DFT results

compound & space group & functional & remark & computed onset above band gap [eV] & onset of direct absorption at 10 per μm [eV] & direct absorption at 589 nm [per μm] & efficiency of an ideal solar cell 0.5 μm thick by direct absorption [%] \\
\hline
CrWO$_{4}$ & Cmmm & r2SCAN+U shifted to the HSE06 gap & - & 1.28 & 2.72 & 2.1 & 6.6 \\
MnV3O8 & C2 & r2SCAN+U shifted to the HSE06 gap & - & 0.10 & 2.63 & 0.00 & 12.3 \\
NaPuCl$_{6}$ & P$\bar{3}$1m & r2SCAN+rVV10 shifted to the HSE06 gap & - & 0.16 & 2.41 & 0.00 & 15.4 \\
Na4Tb3YSe8 & R-3m & r2SCAN+rVV10 shifted to the HSE06 gap & 4f levels left out & 0.91 & 3.59 & 0.00 & 1.0 \\
LuSc$_{2}$N$_{3}$ & P$\bar{3}$m1 & r2SCAN shifted to the HSE06 gap & - & 0.96 & 1.90 & 17 & 9.6 \\
CaYAgSe$_{3}$ & C2/m & r2SCAN shifted to the HSE06 gap & - & 0.74 & 3.10 & 0.77 & 14.1 \\
RbCuSe$_{4}$ & P2$_{1}$2$_{1}$2$_{1}$ & r2SCAN+rVV10 shifted to the HSE06 gap & - & 0.06 & 2.00 & 17 & 24.7 \\
SrNp$_{2}$N$_{4}$ & I4$_{1}$/amd & r2SCAN shifted to the HSE06 gap & - & 0.03 & 2.45 & 0.00 & 14.3 \\